Calculations on Cu4Al3Te7 [C2] with r2SCAN yield a volume of 27 Å³/atom. Calculations on Ni2GaSi3 [R3m] with r2SCAN yield a density of 5.64 g/cm³, an energy above competing phases of -4 meV/atom, a cohesive energy of 4.73 eV/atom and a states at Fermi level of 0.16 per eV per atom. Calculations on a (210) slab of orthorhombic scandium monosilicide (ScSi) [Pnma] with RPBE yield an adsorption energy of H by RPBE of -0.14 eV. With r2SCAN, we obtain for monoclinic NaO8Sr6 [Cm] (remark: the magnetic order is undecided) a net moment of 0.1 μB/atom.